Formula & Symmetry & Method & Result \\
\hline
Pr4NdN5 & I4 & r²SCAN & nearest-neighbour bond length d(Nd–N) 2.49 Å; nearest-neighbour bond length d(Pr–N) 2.52 Å \\
ScHf$_2$Ga$_2$ & P4/mbm, #127 & r²SCAN & Sc-site V$_{zz}$ 1.69 ×10²¹ V/m²; EFG asymmetry (Sc) 0.00; unsigned quadrupole coupling constant (QCC) of Sc 8.99 MHz; highest Sc NQR frequency 1.93 MHz; Hf-site V$_{zz}$ 9.36 ×10²¹ V/m²; EFG asymmetry (Hf) 0.09 \\
Mo$_3$Ru & Pm$\bar{3}$n, #223 & r²SCAN & ⟨V$_{Bader}$⟩(Mo) 14.6 Å³; ⟨V$_{Bader}$⟩(Ru) 17.1 Å³ \\
La$_3$Al$_4$Si$_2$ & C2/m, #12 & r²SCAN & Si 3p PDOS per atom integrated over occupied states 3.0; barycentre of the filled part of the Si 3p band referenced to the Fermi energy -2.86 eV \\